1. TiSn3S2Se6 (space group P3m1), substitutional Zr impurity at the Ti site, 1 in every 4 substituted: r²SCAN+D3(BJ) unit-cell parameter a 3.738 Å, unit-cell edge length c 24.42 Å, average nearest-neighbor distance at the 6-coordinate dopant site 2.685 Å, ΔV/V (per-atom volumes) 0.835 %
2. LaFe2PN(100) slab (space group Cmcm), film thickness 7.5 Å: DFT (r2SCAN) average nearest-neighbour interatomic distance 2.024 Å, height difference between the highest and lowest nuclei in the film 5.720 Å, shortest nearest-neighbor distance 1.708 Å
3. Pt6Ga8Si(0001) slab (space group R-3), film thickness 10.5 Å: DFT-PBEsol surface formation energy 1.23 J/m²
4. In3Ga3As4Sb2 (space group Pm): DFT (LDA) theoretical HOMO-LUMO energy gap ΔEHL 0.000 eV
5. HfCoAl2(001) slab (space group Cmcm), film thickness 13.2 Å: mBEEF density of states N(E) averaged over approximately EF ± 0.2 eV 0.418 states/eV per atom
6. TiCo2Se3 (space group P21/m), sheet, 1L: hybrid DFT (HSE06) (remark: doubtful) electron affinity χ 4.56 eV
7. Mn3Fe3Co (space group R3m): DFT-PBEsol (remark: not the ground state) volume 10.1 Å³/atom
8. Sn4AsSeS2 (space group P2/m), neutral As-on-Se antisite, 32-atom cell: OFR2 density of states N(E) averaged over approximately EF ± 0.4 eV 0.371 states/eV per atom
9. Ta2V (space group P4/mmm): DFT (r2SCAN) unit-cell parameter a 3.202 Å, unit-cell edge length c 9.670 Å, D_calc 13.83 g/cm3, average nearest-neighbour interatomic distance 2.757 Å, avg. distance from V to its 8 NNs 2.742 Å
10. Na3CrSiCO7 (space group P21/m): PBEsol+U theoretical band-gap energy 2.59 eV
11. AgCu6 (space group R-3), substitutional Pt impurity at the Ag site, 1 in every 4 substituted: DFT-PBEsol ΔE_sub -0.83 eV
12. CaNi2Ga (space group P63/mmc), (10-10) surface, 3.5 Å film: HISS work function 3.13 eV
13. H6AlO4I (space group C2/c), substitutional Ga impurity at the Al site, 1 in every 4 substituted: GW (G₀W₀@HSE06) theoretical largest Eg near the Fermi energy 7.148 eV, theoretical HOMO-LUMO energy gap ΔEHL 7.148 eV
14. MgLa2Co2 (space group P4/mbm): DFT-PBEsol density of states N(E) averaged over approximately EF ± 0.2 eV 1.092 states/eV per atom
15. FeCo2Ge2 (space group Pmma): DFT (LDA) (remark: doubtful: it includes the strain energy of another functional's geometry) ΔEf -0.25 eV/atom
16. BaCaZn (space group P4/nmm): PET-OMAD-S (machine-learned potential) softest optical mode frequency at q = 0 (negative if unstable) 32.28 1/cm
17. Ta4VC5 (space group I4/mmm), substitutional O impurity at the C site (next to 6 Ta), 1 in every 25 substituted: DFT-PBEsol (remark: doubtful: the cells may differ in a second way, such as a distortion that only some of them made, so their differences needn't come from the stated change) ΔE_sub -2.37 eV
18. SnPtS2Se2 (space group C2/m), sheet, 1L: rev-vdW-DF2 (remark: doubtful) valence band maximum below the vacuum level 5.76 eV
19. Au2AgIn(100) slab (space group I-4m2), film thickness 10.2 Å: HSEsol+SOC theoretical band-gap energy 0.00 eV
20. PtNi2(001) slab (space group Cmcm), film thickness 9.2 Å: PET-OMat-S (machine-learned potential) surface formation energy 2.19 J/m²
21. La2RhFeSi4 (space group Pm): DFT (r2SCAN) unit-cell parameter a 4.215 Å, b 4.073 Å, unit-cell edge length c 8.874 Å, D_calc 6.159 g/cm3, average nearest-neighbour interatomic distance 2.551 Å, avg. distance from Rh to its 4 NNs 2.352 Å
22. Mg2Pt9Ag (space group P4/mmm): hybrid DFT (HSE06) density of states N(E) averaged over approximately EF ± 0.4 eV 0.622 states/eV per atom
23. Ag2Cu7 (space group R-3), substitutional Pd impurity at the Cu site (next to 6 Ag and 6 Cu), 1 in every 28 substituted: DFT-PBEsol ΔE_sub -0.30 eV
24. Co3AgCu2(11-20) slab (space group P3m1), film thickness 3.8 Å: hybrid DFT (HSE06) theoretical band-gap energy 0.00 eV